We ran ωB97X-D3(BJ) on gaseous MnCl2⁻ (quintet, anion of: manganese dichloride) and found that its central atom–ligand distance d(Mn–Cl) is 2.232 Å and its Cl–Mn–Cl angle is 180 degrees.
When a Ga atom (bonded to 4 O at 1.83 to 1.89 Å) in amorphous InGaZnO$_{4}$ (quenched sample no. 5, free of defects) is calculated with HSE06 on r²SCAN geometries (remark: such values missed their lab check; a learned potential made the glass; the sign means little, as η is near 1), the C_Q (e²qQ/h) of ⁷¹Ga is -15.9 MHz.
We ran CCSD(T)//ωB97X-D3(BJ) on the gas-phase dissociative ionization e⁻ + Ru(acac) → Ru⁺ + acac + 2 e⁻ (acac: acetylacetonato) (remark: not checked against measurements; a large triples correction; a ground state's spin is unsure; an atom's spin-orbit lowering may be too small) and found that its reaction threshold energy from thermochemistry at 0 K is 10.53 eV.
When the gas-phase reaction Al(N(CH3)2)2(hfac) → Al(CH3NCH2)(hfac) + HN(CH3)2 (hfac: hexafluoroacetylacetonate) is calculated with optB88-vdW//PBE0-D3(BJ) (remark: not checked against measurements), the molar reaction enthalpy at 298 K is 283.2 kJ/mol.
We ran r²SCAN+rVV10 on a free-standing (110) film of 8 cation layers cut from polar orthorhombic (Pca21) ZrO2 (polar axis c, with 2 H2O taken up on each face per 37 Å² cell) (remark: not checked against measurements) and found that its (d_1,2 − d$_{bulk}$)/d$_{bulk}$ for cation planes numbered from the surface (mean over both sides of the slab) is 0.1 %, its (d_2,3 − d$_{bulk}$)/d$_{bulk}$ for cation planes numbered from the surface (mean over both sides of the slab) is -0.6 %, its (d_3,4 − d$_{bulk}$)/d$_{bulk}$ for cation planes numbered from the surface (mean over both sides of the slab) is 1.0 % and its (d_4,5 − d$_{bulk}$)/d$_{bulk}$ for cation planes numbered from the surface (mean over both sides of the slab) is -0.5 %.
When SiI* + H* → HI* + Si* on an Ni/Si-terminated NiSi(111) slab is calculated with optB88-vdW//rev-vdW-DF2 (remark: the same calculation in rev-vdW-DF2 missed its lab check), the barrier height from the separately adsorbed reactants is 1.67 eV.
We ran DFT-r2SCAN on a Ta vacancy in a stack of amorphous HfO2 between TaN(001) electrodes with 4.8 more O per nm² (site in the electrode's interface layer (interface 1), CN(N) = 5, CN(O) = 1, 8.0×10¹³ cm⁻²) (remark: one site in one model; includes a wider rearrangement of the stack; not checked against measurements) and found that its formation energy at the electrode's Fermi level (against bcc Ta) is -0.45 eV.
When the reaction Si-N + HF → Si-F + H-N of one molecule with one Si-N bond in Si$_{28}$B$_{24}$N$_{54}$C$_{8}$H$_{10}$ model of amorphous SiBCN with 8 at.% hydrogen (at one 1.83 Å bond picked for a low product, with the attacked Si bonded to 3 N and 1 C, and the leaving N to 1 B and 2 Si at angles of 97° and 127° to the bond) is calculated with transition-state theory on r²SCAN+rVV10 (remark: not checked against measurements; the glass is a bond-switching model; this glass's gap and easiest reactions may be those of defects; may be several orders of magnitude too high; no tunnelling or back reaction), the base-10 logarithm of the unimolecular rate constant in s⁻¹ for reaction of the pre-reactive complex at 25 °C is 6.3 and the log10 of the rate in s⁻¹, normalized per bond, at the equilibrium gas loading for 1 bar and 25 °C is 4.9.